| Formula | Case | Functional | Remark | lg(k/s⁻¹) for the reaction starting from the adsorbed state, 250 °C |
|---|---|---|---|---|
| methylated amorphous SiO2 (a model of SiOCH), with 2.8 Si-CH3 and 1.4 OH per nm² | reaction O-H* + MoOCl4 → O-MoCl4(OH)*, 1.45 nm² cell, gas at 10 Pa | transition-state theory on HSE06-D3(BJ)//r2SCAN+rVV10 | r2SCAN+rVV10 missed its lab check on sticking probabilities; one patch of a glass that a learned potential made; the slab may have a lower form; with estimated vibrations | -1.2 |